DFT results

r²SCAN predicts that germanium substituting for lanthanum in hexagonal La2O3 [P-3m1, trigonal] (in its lowest form at each charge) (remark: not checked against measurements) has a (+/-) CTL above the VBM of 2.66 eV, a pressure derivative of the (+1/-1) level position above the valence-band maximum of 13 meV/GPa and a pressure coefficient of EC − ε(+1/-1) of -11 meV/GPa.
HSE gives molybdenum substituting for zirconium in ferroelectric orthorhombic ZrO2 (remark: less sure for a partly filled d or f shell; the host's gap may be too narrow) a (2+/+) CTL above the VBM of 2.35 eV, a (2+/+) CTL below the CBM of 3.18 eV, a (+/0) CTL above the VBM of 2.60 eV, a (+/0) CTL below the CBM of 2.93 eV, a (0/-) CTL above the VBM of 3.82 eV and a (0/-) CTL below the CBM of 1.71 eV.